DFT results

We ran AFQMC on β-germanium(IV) nitride (based on the r2SCAN crystal structure) and found that its cohesive energy E_coh is 4.67 eV atom⁻¹.
When perovskite potassium nickel trifluoride (Pm-3m) is calculated with optB88-vdW, the effective isotropic shear modulus μ is 42.7 GPa, the polycrystalline elastic modulus E is 109 GPa, the Poisson coefficient ν in the isotropic approximation is 0.282, the single-crystal elastic constant C11 is 158 GPa, the single-crystal elastic constant C12 is 46.1 GPa and the single-crystal elastic constant C13 is 46.1 GPa. In experiments on it, the shear modulus is 45.6 GPa (perovskite, 298 K, Hill average of measured single-crystal constants, ultrasonic pulse) and the Poisson's ratio is 0.273 (cubic perovskite, 298 K, Hill average of measured single-crystal elastic constants, ultrasonic pulse).